Calculated properties

Calculations on the reaction O-H* + SiMe2(NMe2)2 → O-SiMe2(NMe2)* + HNMe2 (SiMe2(NMe2)2 = bis(dimethylamino)dimethylsilane) on a-SiO₂ with an OH site density of 4.1 sites/nm² (A = 1.45 nm², P = 10 Pa) with transition-state theory on rev-vdW-DF2//r²SCAN+rVV10 (remark: this method missed its lab check on sticking probabilities; one patch of a glass that a learned potential made; the slab has a lower form) yield a Arrhenius activation energy of the reaction from the adsorbed state (250 °C) of 0.66 eV, a log10 of the rate constant of the reaction from the adsorbed state in s⁻¹ (250 °C) of 5.0, a log10 of the reverse rate constant in s⁻¹ (250 °C) of 1.7 and a log10 of the reaction probability per collision (250 °C) of -4.1.
With transition-state theory on HSE06-D3(BJ)//r²SCAN+rVV10, we obtain for the reaction O-H* + SiMe2(NMe2)2 → O-SiMe2(NMe2)* + HNMe2 (SiMe2(NMe2)2 = bis(dimethylamino)dimethylsilane) on β-Si3N4(0001) with 6.0 OH and 6.0 NH per nm² (1.50 nm² cell, gas at 10 Pa) (remark: r2SCAN+rVV10 missed its lab check on sticking probabilities; a lower path may exist; the slab has a lower form) a Arrhenius activation energy of the reaction from the adsorbed state (250 °C) of 0.89 eV, a log10 of the rate constant of the reaction from the adsorbed state in s⁻¹ (250 °C) of 2.9, a log10 of the reverse rate constant in s⁻¹ (250 °C) of -7.3 and a log10 of the reaction probability per collision (250 °C) of -6.4.
With transition-state theory on optB88-vdW//r²SCAN+rVV10, we obtain for the reaction O-H* + MoO2Cl2 → O-MoO2Cl* + HCl at a full inhibitor layer of pivalic acid (bound by tBuCOOH + OH* → C5H9O2* + H2O; 3.6 per nm²), less one molecule per cell, on a-Al₂O₃ with an OH site density of 7.2 sites/nm² (A = 1.11 nm², P = 10 Pa) (remark: not checked against measurements; from a constrained structure, not a true saddle; one patch of a glass that a learned potential made; the slab has a lower form; the true top may be higher; with estimated vibrations) a Arrhenius activation energy of the reaction from the adsorbed state (400 °C) of 1.00 eV, a log10 of the rate constant of the reaction from the adsorbed state in s⁻¹ (400 °C) of 5.7 and a log10 of the reaction probability per collision (400 °C) of -3.9.
Calculations on the reaction thiophene → C4H4S* (with its ring open) on bare Mo(110) (1.12 nm² cell, gas at 10 Pa) with transition-state theory on r²SCAN+rVV10 (remark: this method missed its lab check on sticking probabilities; the saddle may be that of another motion) yield a Arrhenius activation energy of the reaction from the adsorbed state (250 °C) of 0.08 eV, a log10 of the prefactor of the reaction from the adsorbed state in s⁻¹ (250 °C) of 12.6, a log10 of the rate constant of the reaction from the adsorbed state in s⁻¹ (250 °C) of 11.8, a log10 of the reverse rate constant in s⁻¹ (250 °C) of -2.8 and a log10 of the reaction probability per collision (250 °C) of 0.0.
With transition-state theory on optB88-vdW//r²SCAN+rVV10, we obtain for the reaction HfCp(NMe2)3 → C11H22HfN3* + H* (by C-H scission; HfCp(NMe2)3 = (cyclopentadienyl)tris(dimethylamido)hafnium) at a full inhibitor layer of aniline (bound by aniline → C6H6N* + ½ H2; 2.0 per nm²), less one molecule per cell, on clean (110) facet of W (A = 1.48 nm², P = 10 Pa) (remark: not checked against measurements; an unconfirmed saddle; with estimated vibrations) a Arrhenius activation energy of the reaction from the adsorbed state (250 °C) of 0.71 eV, a log10 of the rate constant of the reaction from the adsorbed state in s⁻¹ (250 °C) of 6.3, a log10 of the reverse rate constant in s⁻¹ (250 °C) of -6.8 and a log10 of the reaction probability per collision (250 °C) of 0.0.
Calculations on the reaction TiCl4 → TiCl3* + Cl* at a full inhibitor layer of (dimethylamino)trimethylsilane (bound by SiMe3(NMe2) → SiC5H14N* + ½ H2; 1.9 per nm²), less one molecule per cell, on clean (0001) facet of Ru (A = 1.57 nm², P = 10 Pa) with transition-state theory on optB88-vdW//r²SCAN+rVV10 (remark: not checked against measurements; an unconfirmed saddle; with estimated vibrations) yield a Arrhenius activation energy of the reaction from the adsorbed state (250 °C) of 0.48 eV, a log10 of the rate constant of the reaction from the adsorbed state in s⁻¹ (250 °C) of 8.5, a log10 of the reverse rate constant in s⁻¹ (250 °C) of 11.4 and a log10 of the forward rate per site in s⁻¹, ignoring the reverse reaction (250 °C) of 4.2.
With transition-state theory on optB88-vdW//r²SCAN+rVV10, we obtain for the reaction O-H* + Si(nPr)(OMe)3 → O-Si(nPr)(OMe)2* + MeOH (Si(nPr)(OMe)3 = trimethoxy(propyl)silane) on hydroxylated monoclinic ZrO2(-111), with 4.5 bridging OH per nm² (1.33 nm² cell, gas at 10 Pa) (remark: r2SCAN+rVV10 missed its lab check on sticking probabilities; includes a rearrangement of the surface) a Arrhenius activation energy of the reaction from the adsorbed state (250 °C) of 0.42 eV and a log10 of the rate constant of the reaction from the adsorbed state in s⁻¹ (250 °C) of 9.2.
Calculations on the reaction [C4H9S]* + MoO2Cl2 → Cl* + [C4H9S]MoO2Cl at a full inhibitor layer of butanethiol (bound by BuSH → C4H9S* + ½ H2; 6.1 per nm²) on clean (111) facet of Cu (A = 1.48 nm², P = 10 Pa) with transition-state theory on optB88-vdW//r²SCAN+rVV10 (remark: not checked against measurements; a lower path may exist; from a constrained structure, not a true saddle; with estimated vibrations) yield a Arrhenius activation energy of the reaction from the adsorbed state (400 °C) of 2.31 eV, a log10 of the rate constant of the reaction from the adsorbed state in s⁻¹ (400 °C) of -5.1 and a log10 of the reaction probability per collision (400 °C) of -17.8.
Calculations on the reaction O-H* + Ru(tmm)(CO)3 → O-Ru(CO)3(tmm·H)* (Ru(tmm)(CO)3 = tricarbonyl(trimethylenemethane)ruthenium) on amorphous WO₃, OH coverage 4.1 nm⁻² (native WOx model) (A = 1.46 nm², P = 10 Pa) with transition-state theory on HSE06-D3(BJ)//r²SCAN+rVV10 (remark: r2SCAN+rVV10 missed its lab check on sticking probabilities; one patch of a glass that a learned potential made) yield a Arrhenius activation energy of the reaction from the adsorbed state (250 °C) of 0.71 eV, a log10 of the rate constant of the reaction from the adsorbed state in s⁻¹ (250 °C) of 5.7, a log10 of the reverse rate constant in s⁻¹ (250 °C) of 2.6 and a log10 of the forward rate per site in s⁻¹, ignoring the reverse reaction (250 °C) of -2.2.
Calculations on the reaction O-H* + Ru(EtCp)2 → O-Ru(EtCp)* + EtCpH (Ru(EtCp)2 = bis(ethylcyclopentadienyl)ruthenium) at a full inhibitor layer of 3-hexyne (bound by hexyne + H* → C6H11*; 2.5 per nm²), less one molecule per cell, on a-HfO₂ with an OH site density of 6.7 sites/nm² (A = 1.19 nm², P = 10 Pa) with transition-state theory on rev-vdW-DF2//r²SCAN+rVV10 (remark: not checked against measurements; crowded by its periodic images; from a constrained structure, not a true saddle; one patch of a glass that a learned potential made; with estimated vibrations) yield a Arrhenius activation energy of the reaction from the adsorbed state (250 °C) of 2.31 eV and a log10 of the rate constant of the reaction from the adsorbed state in s⁻¹ (250 °C) of -9.8.
With transition-state theory on optB88-vdW//r²SCAN+rVV10, we obtain for the reaction Mo(NMe2)4 → C8H23MoN4* + H* (by C-H scission, on the surface's metal atoms; Mo(NMe2)4 = tetrakis(dimethylamido)molybdenum) on bare TiN(100) surface (A = 1.16 nm², P = 10 Pa) (remark: r2SCAN+rVV10 missed its lab check on sticking probabilities; crowded by its periodic images; the path was followed in a higher electronic state) a Arrhenius activation energy of the reaction from the adsorbed state (250 °C) of 0.06 eV, a log10 of the rate constant of the reaction from the adsorbed state in s⁻¹ (250 °C) of 11.1 and a log10 of the reaction probability per collision (250 °C) of 0.0.
With transition-state theory on rev-vdW-DF2//r²SCAN+rVV10, we obtain for the reaction Ru(tmm)(CO)3 → Ru(tmm)(CO)2* + CO (Ru(tmm)(CO)3 = tricarbonyl(trimethylenemethane)ruthenium) at a full inhibitor layer of (dimethylamino)trimethylsilane (bound by SiMe3(NMe2) + H* → SiC3H9* + C2H7N; 2.8 per nm²), less one molecule per cell, on Cu2O(100) with 5.6 bridging OH per nm² (a model of copper's native oxide) (1.43 nm² cell, gas at 10 Pa) (remark: not checked against measurements; with estimated vibrations) a Arrhenius activation energy of the reaction from the adsorbed state (250 °C) of 1.99 eV, a log10 of the rate constant of the reaction from the adsorbed state in s⁻¹ (250 °C) of -7.4, a log10 of the reverse rate constant in s⁻¹ (250 °C) of 9.2 and a log10 of the reaction probability per collision (250 °C) of -20.4.
Calculations on the reaction Hf(NMe2)4 → C8H23HfN4* + H* (by C-H scission; Hf(NMe2)4 = tetrakis(dimethylamido)hafnium) on bare WC(0001), ending in W (A = 0.88 nm², P = 10 Pa) with transition-state theory on r²SCAN+rVV10 (remark: this method missed its lab check on sticking probabilities; crowded by its periodic images) yield a Arrhenius activation energy of the reaction from the adsorbed state (250 °C) of 0.52 eV, a log10 of the prefactor of the reaction from the adsorbed state in s⁻¹ (250 °C) of 13.4, a log10 of the rate constant of the reaction from the adsorbed state in s⁻¹ (250 °C) of 8.4, a log10 of the reverse rate constant in s⁻¹ (250 °C) of -6.7 and a log10 of the reaction probability per collision (250 °C) of 0.0.
Calculations on the reaction O-H* + MoO2Cl2 → O-MoO2Cl* + HCl at a full inhibitor layer of bis(dimethylamino)dimethylsilane (bound by SiMe2(NMe2)2 + H* → SiC4H12N* + C2H7N; 3.1 per nm²) on a-Ta₂O₅ with an OH site density of 4.7 sites/nm² (A = 1.27 nm², P = 10 Pa) with transition-state theory on optB88-vdW//r²SCAN+rVV10 (remark: not checked against measurements; an unconfirmed saddle; one patch of a glass that a learned potential made; the slab has a lower form; with estimated vibrations) yield a Arrhenius activation energy of the reaction from the adsorbed state (400 °C) of 1.45 eV, a log10 of the rate constant of the reaction from the adsorbed state in s⁻¹ (400 °C) of 2.3, a log10 of the reverse rate constant in s⁻¹ (400 °C) of 12.5 and a log10 of the reaction probability per collision (400 °C) of -9.0.